Computed values

HfCo2Ir [P4/mmm, #123] was studied in DFT (r2SCAN), where its EFG V_zz (Hf) equals 3.26 ×10²¹ V/m², its modulus of the hafnium nuclear quadrupole coupling e²Qq/h equals 265 MHz and its highest zero-field quadrupole resonance frequency of the Hf nuclei equals 56.9 MHz.